compound  symmetry  system  method  electronic DOS in a window of about ±0.4 eV centered on the Fermi energy [states/eV per atom]
tetragonal Sc3Ru4Si  P4/mmm, tetragonal  neutral Sc vacancy (V_Sc) (14-fold site), periodic cell with 32 atoms  AM05  0.868